Q: What does PBE give for orthorhombic ordered WGe<sub>0.2</sub>Si<sub>1.8</sub> [Fmm2, No. 42]?
A: The formation enthalpy is -0.3 eV/atom.

Q: What does PET-MAD-S 1.6 (machine-learned potential) give for rhombohedral Ca<sub>2</sub>N (dicalcium nitride) [R-3m, No. 166]?
A: The formation enthalpy is -0.9 eV/atom.

Task: estimate the PBEsol result for Ga3V3N8 [P-6].
Answer: formation enthalpy -0.6 eV/atom

Task: estimate the PBEsol result for orthorhombic GaAlNAs [Pmm2, No. 25].
Answer: formation enthalpy -0.4 eV/atom

Q: What does PBE give for rhombohedral Ba<sub>3</sub>RhMn<sub>2</sub>O<sub>9</sub> [R3m, No. 160] (remark: doubtful: it includes the strain energy of another functional's geometry)?
A: The formation enthalpy is -2.1 eV/atom.

Task: estimate the PET-OMat-S (machine-learned potential) result for rhombohedral PtCu<sub>4</sub> [R-3m, No. 166].
Answer: formation enthalpy 0.0 eV/atom

Task: estimate the PET-OMat-S (machine-learned potential) result for rhombohedral MoSiC<sub>2</sub> [R3m, No. 160].
Answer: formation enthalpy 0.3 eV/atom

Task: estimate the RPBE result for Ba2RuTaO6 [P4/mmm] (remark: doubtful: it includes the strain energy of another functional's geometry).
Answer: formation enthalpy -2.2 eV/atom